Simulation summary

formula; space group; observed; theory; result
Ca2FeN2; C2/m, monoclinic; -; r2SCAN meta-GGA; "crystal density 3.49 g/cm³; energy relative to competing phases -27 meV per atom; E_coh per atom 4.58 eV atom⁻¹"
Cu2LiO4V; Pmn2_1, orthorhombic; -; r2SCAN meta-GGA; r2SCAN electronic dielectric constant 7.45
AlGdGe2Zn; P3m1, trigonal; -; r2SCAN meta-GGA; ΔH_f -0.51 eV atom⁻¹
Ra2SrMoO6; R-3; -; r2SCAN meta-GGA; r2SCAN electronic dielectric constant 4.35
CoSc3; Cmcm, orthorhombic; -; DFT (PBE); net magnetization 0.00 μB/atom
gamma-triphosphorus pentanitride; Imm2, orthorhombic; density = 3.65 g/cm³ (γ); r2SCAN meta-GGA; "crystal density 3.61 g/cm³; E_coh per atom 4.60 eV atom⁻¹"
B33 NiZr; Cmcm, orthorhombic; -; DFT (PBE); "shear modulus of elasticity 37 GPa; elastic modulus (E) 101 GPa"
Cl4CsMn; R-3, rhombohedral; -; r2SCAN meta-GGA; V/N 30.1 A^3/atom